Formula, Symmetry, Case, Functional, Remark, Result
Au₃Ni, "P4/mmm, No. 123", "neutral Va_Au (12-fold site), supercell size: 32 atoms", r²SCAN, -, mean radial displacement of the defect's first coordination shell (positive outward) -0.050 angstrom; maximum displacement of a host atom from its unrelaxed position 0.073 angstrom
Ta3VCr7Al, P3m1, "neutral Ta vacancy (next to 1 Al, 12 Cr and 3 Ta), 36-atom cell", GGA-PBEsol, -, "near-Fermi-level density of states (DOS, window half-width ≈ 0.4 eV) 0.920 states/eV per atom"
TiClI2, Ama2, "Zr substituting for Ti, 1 in 8", r²SCAN+rVV10, "doubtful: the cells may differ in a second way, such as a distortion that only some of them made, so their differences needn't come from the stated change", substitution energy E_sub -1.12 eV
Mg₂Pd₉Ta, "P4/mmm, No. 123", -, SCAN+rVV10, -, "near-Fermi-level density of states (DOS, window half-width ≈ 0.4 eV) 0.681 states/eV per atom"
AlAu₁₄Mg, "P4/mmm, No. 123", -, GGA-PBEsol, -, "near-Fermi-level density of states (DOS, window half-width ≈ 0.4 eV) 0.319 states/eV per atom"
S₄ScTa, "P2/m, No. 10", "two-dimensional (2D) nanosheet, 1 ML", vdW-DF, -, VBM depth below vacuum 6.24 eV
HgMg₂Se₄Zn (100), "I-42m, No. 121", slab thickness = 14.8 Å, GGA-PBEsol, -, γ_surf 0.79 J/m²
AuBaGa₂, "Cmcm, No. 63", -, GGA-PBEsol, -, compression modulus 52 GPa
Co₇Rh₃, "Amm2, No. 38", -, HISS, -, net magnetization 1.59 μB/atom
GePdPt (100), "P4/nmm, No. 129", slab thickness = 3.8 Å, GGA-PBEsol, -, γ_surf 1.41 J/m²
BiSbSnZn, -, "(11-20) surface slab, ca. 9 Å thick, in the ordered crystal's own setting, outermost Bi sites occupied by As", BEEF-vdW, -, VBM depth below vacuum 4.78 eV
BaHInSn, "P3m1, No. 156", "Pb_In, site fraction 1/9", r²SCAN, doubtful, substitution energy E_sub 1.03 eV
HfAuN, -, "(010) film, about 10 Å thick (on the ordered crystal's own axes)", GGA-PBEsol, -, cell length a 3.681 angstrom; cell parameter along the b axis 6.332 angstrom; average nearest-neighbor distance ⟨dNN⟩ 2.293 angstrom; distance between the outermost atomic planes 8.131 angstrom
CrFe₄MnPd₄Pt₂, "P-1, No. 2", -, PET-OMat-S (machine-learned potential), -, ΔEf -0.12 eV atom⁻¹
AuSbSn₄ (001), "C2/c, No. 15", slab thickness = 8.8 Å, HSE, doubtful: it includes the strain energy of another functional's geometry, γ_surf 0.35 J/m²
La₂P₃Pd₄ (100), "I-4m2, No. 119", slab thickness = 8.3 Å, GGA-PBEsol, -, "near-Fermi-level density of states (DOS, window half-width ≈ 0.2 eV) 0.512 states/eV per atom"